Calculated properties

Q: What does GGA-PBE give for O₆TiZn₂Zr (space group C2/m) (remark: doubtful: the cell and its end members may not have kept one structure)?
A: The ZnZrO₃–ZnTiO₃ mixing energy (C2/m endmembers as reference) is 18.65 meV atom⁻¹.